Compound & Case & Functional & E_vac − E_CBM [eV] \\
\hline
Bi2OSe2 & 2D form & PBEsol & 4.43 \\